Crystal, Space group, System, Theory, Result
alpha-PbO, P4/nmm, "Ru substituting for Pb, 1 in 16", HSE06, calculated HOMO-LUMO gap 0.910 eV; net spin magnetic moment per cell 2 μ_B
ordered In0.75Ga0.25Sb, Pmm2, "neutral Sb vacancy (V(Sb)) (next to 1 Ga and 3 In), 32-atom supercell", vdW-DF-cx, calculated HOMO-LUMO gap 0.000 eV
braggite (PdPt3S4), -, -, optB88-vdW, calculated HOMO-LUMO gap 0.123 eV
HfSn4S2Se8, P3m1, "Ti atom occupying a Sn lattice site (Ti(Sn)) (site 2 of 4), on 1 of 12 sublattice sites", vdW-DF-C09, calculated HOMO-LUMO gap 0.000 eV
ordered HgS0.4Te0.6, F222, "Bi atom occupying a Te lattice site (Bi(Te)) (site 1 of 2), on 1 of 9 sublattice sites", r²SCAN+D3(BJ), calculated HOMO-LUMO gap 0.000 eV
magnesium orthosilicate, Cmc21, "Ru atom occupying a Mg lattice site (Ru(Mg)) (4-fold site), on 1 of 12 sublattice sites", TASK, calculated HOMO-LUMO gap 2.031 eV
delafossite ScCuO2, R-3m, "Ta substituting for Cu, 1 in 7", PBEsol+SOC, calculated HOMO-LUMO gap 0.140 eV
Ga4N3P, I-42m, "C substituting for N (site 2 of 2), 8.33% C", GGA-PBEsol, calculated HOMO-LUMO gap 0.000 eV
tetradymite-type Sb2SeTe2, -, -, r²SCAN+rVV10, calculated HOMO-LUMO gap 0.164 eV
Ga7N4P3, R3m, -, WC, calculated HOMO-LUMO gap 0.000 eV
perovskite LaZrNO2, -, "C atom occupying a N lattice site (C(N)), on 1 of 8 sublattice sites", GGA-PBEsol, calculated HOMO-LUMO gap 0.000 eV
TiPdSi, Pnma, -, MS-PBEl, calculated HOMO-LUMO gap 0.000 eV
tin(II) telluride, Pnma, "Ge atom occupying a Sn lattice site (Ge(Sn)), on 1 of 16 sublattice sites", LDA, calculated HOMO-LUMO gap 0.118 eV
lithium niobite (LiNbO2), -, "Ca atom occupying a Nb lattice site (Ca(Nb)), on 1 of 8 sublattice sites", r²SCAN, calculated HOMO-LUMO gap 0.000 eV
In4Se3S, Pmm2, "Sn substituting for In (site 4 of 4), 1 in 16", HSE06+D3(BJ), calculated HOMO-LUMO gap 0.000 eV
CsMnO6At, P312, "neutral interstitial Li atom (Li(i)), 27-atom supercell", HSEsol, calculated HOMO-LUMO gap 0.000 eV; net spin magnetic moment per cell 8 μ_B; maximum local spin moment 2.862 μ_B